Simulation summary

Q: What does r2SCAN meta-GGA give for SrMg3SnN4 (Cm)?
A: The electronic dielectric permittivity εel (r2SCAN meta-GGA) is 5.62.

Task: estimate the HSE06 hybrid DFT result for ordered Cd0.8Zn0.2Te (I-4, #82).
Answer: calculated VBM–CBM gap 1.69 eV
In the lab, Cd0.8Zn0.2Te (alloy, F-43m) shows an optical gap of 1.57 eV (300 K, transmission cut-on energy, optical transmission).

Q: What does r2SCAN meta-GGA give for Cu1 Gd3 O6 (110) (P-1, #2)?
A: The surface energy is 1.07 J/m2.

Task: estimate the Boltzmann equation in r2SCAN, with Al's mass set to 69.7 result for Al2AsP (R3m) (temperature: 300, mass of: Al, mass: 69.7).
Answer: wave-like tunneling fraction of the lattice thermal conductivity at room temperature from the Boltzmann transport equation in r2SCAN with the mass of one element altered 0.17 %, four-phonon contribution to the total scattering rate of heat-carrying phonons at room temperature with one element's mass modified (BTE, r2SCAN) 8.3 %, phonon MFP at 50% κL accumulation at room temperature from the r2SCAN BTE with the atomic mass of one element modified 308.8 nm, κph,a (300 K, r2SCAN BTE, modified mass for one atomic species) 48.89 W m-1 K-1, b-direction κph at room temperature from the Peierls–Boltzmann equation at the r²SCAN level, with one element assigned a different atomic mass 48.89 W m-1 K-1 and κph ∥ c (300 K, phonon BTE, DFT-r2SCAN, modified mass for one element) 44.22 W m-1 K-1